crystal & space group & system & theory & remark & result \\
\hline
YAlSi & P-62m & - & r2SCAN+SOC & - & density of electronic states g(E) within roughly 0.2 eV on either side of the Fermi level 0.302 states/eV per atom \\
LiPd5As & P4/mmm, no. 123 & - & OFR2 & doubtful & density of electronic states g(E) within roughly 0.2 eV on either side of the Fermi level 0.459 states/eV per atom \\
Cu3Au-type PdCu3 & - & at 3 GPa & DFT (PBEsol) & - & density of electronic states g(E) within roughly 0.2 eV on either side of the Fermi level 0.383 states/eV per atom; mean Fermi speed 6.931 10⁵ m/s \\
TiRhCu & I4mm, no. 107 & - & DFT-LDA & - & density of electronic states g(E) within roughly 0.2 eV on either side of the Fermi level 0.522 states/eV per atom; mean Fermi speed 2.764 10⁵ m/s; isotropically averaged Drude plasma energy 3.146 eV; ω_p (basal plane) 3.142 eV; ħω_p,c 3.156 eV; ρ_0λ averaged over transport directions 20.08 10⁻¹⁶ Ω m² \\
TaV5 & P-3m1 & - & DFT (PBEsol) & - & density of electronic states g(E) within roughly 0.2 eV on either side of the Fermi level 1.596 states/eV per atom; Voigt–Reuss–Hill shear modulus 46.26 GPa; Hill Young's modulus E_H 128.7 GPa; C11 252.0 GPa; C12 167.5 GPa; C13 170.3 GPa \\
WMoSn & I4/mmm, no. 139 & -0.5% biaxial strain in the (001) plane & WC & - & density of electronic states g(E) within roughly 0.2 eV on either side of the Fermi level 0.345 states/eV per atom \\
PtIr2Si4 & R-3m & at 3 GPa & DFT (PBEsol) & - & density of electronic states g(E) within roughly 0.2 eV on either side of the Fermi level 0.325 states/eV per atom \\
YCu2GeP & I4mm, no. 107 & - & AM05 & - & density of electronic states g(E) within roughly 0.2 eV on either side of the Fermi level 0.449 states/eV per atom \\
TiRu3 & Pm-3m, no. 221 & - & HSE06 hybrid DFT & - & density of electronic states g(E) within roughly 0.2 eV on either side of the Fermi level 0.818 states/eV per atom; mean Fermi speed 6.084 10⁵ m/s \\
W2Al & I4/mmm, no. 139 & - & HSE06 hybrid DFT & - & density of electronic states g(E) within roughly 0.2 eV on either side of the Fermi level 0.574 states/eV per atom; mean Fermi speed 4.820 10⁵ m/s; Voigt–Reuss–Hill shear modulus 106.3 GPa; Hill Young's modulus E_H 277.0 GPa; C11 369.6 GPa; C12 185.8 GPa \\
CsKAsF6 & P3m1, no. 156 & - & DFT (PBEsol) & - & density of electronic states g(E) within roughly 0.2 eV on either side of the Fermi level 0.489 states/eV per atom; Voigt–Reuss–Hill shear modulus 7.13 GPa; Hill Young's modulus E_H 17.86 GPa; C11 35.06 GPa; C12 13.64 GPa; C13 7.78 GPa \\
LaScC & Pmmn, no. 59 & - & WC & - & density of electronic states g(E) within roughly 0.2 eV on either side of the Fermi level 1.082 states/eV per atom \\
WRh & P4/nmm, no. 129 & on the lattice of WAg & r2SCAN meta-GGA & - & density of electronic states g(E) within roughly 0.2 eV on either side of the Fermi level 0.999 states/eV per atom \\
Cu3Ir4Ge2 & P-3m1, no. 164 & - & r2SCAN+rVV10 & - & density of electronic states g(E) within roughly 0.2 eV on either side of the Fermi level 0.495 states/eV per atom \\
Mo2ReSSe5 & Cm, no. 8 & -0.8% biaxial strain in the (001) plane & rVV10 & - & density of electronic states g(E) within roughly 0.2 eV on either side of the Fermi level 0.492 states/eV per atom; energy relative to the unstrained structure 0.977 meV atom⁻¹; ⟨σ_∥⟩ (tension positive) -1.118 GPa \\
PdNiGeSi & Pmn21, no. 31 & - & DFT-LDA & doubtful & density of electronic states g(E) within roughly 0.2 eV on either side of the Fermi level 0.272 states/eV per atom \\